{"formula": "NbW₃", "sg": "No. 131", "case": "neutral V_W (12-fold site), 32-atom host supercell", "xc": "r2SCAN+D3(BJ)", "density of electronic states g(E) within roughly 0.4 eV on either side of the Fermi level [states/eV per atom]": 0.628}
{"formula": "Mg6LaSc", "sg": "P4/mmm", "case": "neutral Sc-on-La antisite, 32-atom cell", "xc": "HISS", "density of electronic states g(E) within roughly 0.4 eV on either side of the Fermi level [states/eV per atom]": 0.423}